First-principles data

According to DFT-HSE06, V_Si close to the interface between nitrided SiO2 and the polar faces of 4H-SiC (3.2 Å into the 4H-SiC from interface 1, the Si face, (0001), of 4H-SiC against nitrided SiO2, at a site bonded to 4 C) (remark: one site in one model; this method missed its lab check) has a transition level above valence band of 4H-SiC (-2/-3) of 2.77 eV, a transition level below conduction band of 4H-SiC (-2/-3) of 0.37 eV, a transition level above valence band of amorphous SiO2 (-2/-3) of 5.29 eV and a transition level below conduction band of amorphous SiO2 (-2/-3) of 2.18 eV. According to DFT-r2SCAN, the O interstitial near the Al2O3/4H-SiC(0001) interface (depth 5.2 Å in the amorphous Al2O3 from interface 2 with the C-face (000-1) 4H-SiC, bonds to 2 Al when charged 0, to 3 Al when charged -2) (remark: one site in one model; one charge is only metastable; the defect moves or rebonds away from this site; its depth differs with its charge; the same calculation in HSE06 missed its lab check) has a transition level above valence band of 4H-SiC (0/-2) of -0.26 eV.